Task: estimate the DFT (r2SCAN) result for tetragonal intermetallic BaAu2Ga6 (P4/mmm).
Answer: ρλ figure of merit along the worst transport axis 27.8 ×10⁻¹⁶ Ω m²